Calculated properties

[DFT (PBEsol)] GeSc2Se2Te2 (space group Imm2), (100) surface, 8.4 Å film: E_vac − E_VBM = 4.5 eV